{"compound": "rutile germanium dioxide", "system": "As_Ge, charge +1, atom: Ge with 6 O at 1.87 to 1.91 Å, 2.9 Å from the defect", "method": "HSE06 ΔSCF on r2SCAN geometries", "remark": "such values missed their lab check", "ΔE_B(Ge 2p) relative to the perfect crystal [eV]": 0.45}
{"compound": "two-atom system of uncharged As and Nb in free space", "system": "lowest electronic state found, classical scattering by the repulsive part of the potential, by centre-of-mass energy", "method": "scalar-relativistic MP2", "remark": "not checked against measurements", "elastic momentum-transfer cross section Q_m at 100 eV [Å²]": 4.48, "elastic momentum-transfer cross section Q_m at 300 eV [Å²]": 2.78, "elastic momentum-transfer cross section Q_m at 1000 eV [Å²]": 1.48, "elastic momentum-transfer cross section Q_m at 3000 eV [Å²]": 0.797}
{"compound": "Al(C₂H₅)Cl₂(a) → Al(C₂H₅)Cl(a) + Cl(a) on CoAl(110)-Al/Co", "method": "RPBE//rev-vdW-DF2", "remark": "this method puts whole depositions too far uphill", "surface reaction energy ΔE, each adsorbate in its own cell [eV]": -0.31}
{"compound": "RhCl(CO)(a) → Rh(CO)(a) + Cl(a) on RhAl(110)-Al/Rh", "method": "harmonic transition-state theory on r2SCAN+rVV10//rev-vdW-DF2", "remark": "the same calculation in rev-vdW-DF2 missed its lab check on barriers", "log10 k_f(200 °C) in s⁻¹": 6.1, "log10 k_f(300 °C) in s⁻¹": 7.2, "log10 k_f(400 °C) in s⁻¹": 8.1, "log10(k_rev/s⁻¹) at 300 °C, per site at unit coverages": 9.2}
{"compound": "Si–H bond oxidation in SiH₃-H by aqueous HO₂⁻", "system": "3 further explicit waters, etchant at 1 mol/L, multistep oxidation", "method": "ωB97M-V/SMD//B3LYP-D4", "remark": "this method missed its lab check", "electronic energy of the entrance-channel complex relative to the separated-reactant asymptote [kJ mol⁻¹]": -12.9, "electronic energy of TS1 (Si–O bond formation) relative to the isolated reactants [kJ mol⁻¹]": -11.0, "relative electronic energy of the adduct intermediate (separated reactants set to zero) [kJ mol⁻¹]": -27.7, "electronic energy of the second transition state relative to the separated reactants (H-O forms, Si-H breaks, O-O breaks and H transfer) [kJ/mol]": 38.7, "E_el(product complex) − E_el(separated reactants) [kJ mol⁻¹]": -476.0}
{"compound": "reaction RuCp2* → Ru(cyclo[CCHCHCHCH])(Cp)* + H* on Ru/Si-terminated CsCl-type RuSi(110)", "method": "optB88-vdW//rev-vdW-DF2", "remark": "this method puts whole depositions too far uphill", "surface reaction energy ΔE, each adsorbate in its own cell [eV]": -0.88}
{"compound": "initially bare NiSi(010) surface (Pnma, shortest axis b) at an adsorbed Br coverage of 7.1 nm⁻²", "system": "reaction Br(g) → Br(surface), 1.13 nm² cell", "method": "r2SCAN+rVV10", "remark": "not checked against measurements; a rebuilt layer, which a real surface needn't reach; the starting surface has a lower form", "average ΔE of reaction over the coverage range from zero to the present coverage [eV]": -3.07}
{"compound": "single H substituting for one O in amorphous Ga–Zn oxide of composition Ga:Zn = 5:1", "system": "mean over sites", "method": "HSE06 (relaxed in HSE06) + transition-state theory with r2SCAN prefactors", "remark": "a learned potential made the glass; not checked against measurements", "log10 rate constant (s⁻¹) at 100 °C for transfer of H from metal to oxygen forming OH, lowest-barrier path, charge state +1": -2.6, "log10 rate constant (s⁻¹) at 250 °C for transfer of H from metal to oxygen forming OH, lowest-barrier path, charge state +1": 1.8, "log10 rate constant (s⁻¹) at 400 °C for transfer of H from metal to oxygen forming OH, lowest-barrier path, charge state +1": 4.4}
{"compound": "gaseous PbCl2", "system": "name: lead dichloride", "method": "binary-encounter-Bethe (BEB) theory on Hartree-Fock orbitals with an ωB97M-V threshold", "remark": "not checked against measurements; too low, as an outer core shell is left out", "rate coefficient for ionization by electron impact (Maxwell–Boltzmann distribution, k_BT_e = 2 eV) [m³/s]": 2.7e-16, "rate coefficient for ionization by electron impact (Maxwell–Boltzmann distribution, k_BT_e = 3 eV) [m³/s]": 2.5e-15, "rate coefficient for ionization by electron impact (Maxwell–Boltzmann distribution, k_BT_e = 5 eV) [m³/s]": 1.6e-14, "rate coefficient for ionization by electron impact (Maxwell–Boltzmann distribution, k_BT_e = 10 eV) [m³/s]": 8.2e-14}
{"compound": "the second transition state in the aqueous cleavage of the Si-N bond of Si(NHSiH3)2F-NHSiH3 (a cluster model of silicon nitride) by acid hydrolysis with H3O⁺", "system": "3 further explicit waters, etchant at 1 mol/L, associative path; at this point: H transfer", "method": "ωB97M-V/SMD//B3LYP-D4", "Wiberg bond index of the Si–N bond to the leaving group": 0.80, "IAO atomic charge at the Si centre [e]": 1.79, "partial charge on the leaving nitrogen from intrinsic atomic orbital analysis [e]": -1.16}
{"compound": "amorphous InGaZnO₄ generated with a cooling rate of 270 K/ps", "system": "O atom (bonded to 2 In and 1 Zn at 1.94 to 2.07 Å), defect-free, quenched sample 5", "method": "r2SCAN with semicore states", "remark": "such values missed their lab check; a learned potential made the glass", "C_Q (e²qQ/h) of ¹⁷O [MHz]": 3.74}
{"compound": "hydroxylated α-Al₂O₃(0001) (15.3 bridging OH per nm²) with adsorbed CO", "system": "coverage 0.73 per nm², intact", "method": "RPBE-D3//r2SCAN+rVV10", "remark": "not checked against measurements", "adsorption energy, negative when adsorption is favourable [eV]": -0.24}
{"compound": "amorphous InZnO_x (In/Zn = 1/3)", "system": "O atom (bonded to 4 Zn at 1.90 to 2.05 Å), defect-free, quenched sample 1", "method": "LAK on r2SCAN geometries", "remark": "such values missed their lab check; a learned potential made the glass", "C_Q (e²qQ/h) of ¹⁷O [MHz]": -0.97}
{"compound": "(100) facet of CoSi, Co/Si-terminated, with adsorbed Co atoms", "system": "1.17 nm² cell", "method": "rev-vdW-DF2", "remark": "at best metastable in rev-vdW-DF2; lies above a mixture of thinner and denser layers in rev-vdW-DF2; may be far too high, as forms that rebuild the surface were set aside", "WF at 15.4 per nm² [eV]": 4.88, "average Bader charge per adsorbate at a coverage of 15.4 nm⁻² [e]": -0.08}
{"compound": "bixbyite indium oxide", "space_group": "Ia3̄", "system": "Ir_In, on the 8a site with 6 O neighbours at a mean 2.18 Å", "method": "r2SCAN", "shortest Ir–O separation, defect charge +3 [angstrom]": 1.97, "off-center displacement of Ir (charge state +3) [angstrom]": 0.00, "shortest Ir–O separation, defect charge +2 [angstrom]": 1.95, "off-center displacement of Ir (charge state +2) [angstrom]": 0.00, "shortest Ir–O separation, defect charge +1 [angstrom]": 2.02, "off-center displacement of Ir (charge state +1) [angstrom]": 0.00}
{"compound": "boron nitride (BN)", "space_group": "F4̄3m", "system": "Hᵢ-O_N associate, charge 0, atom: O with 3 B at 1.55 Å, part of the defect", "method": "r2SCAN", "QTAIM atomic charge of O in the ground state [e]": -1.58}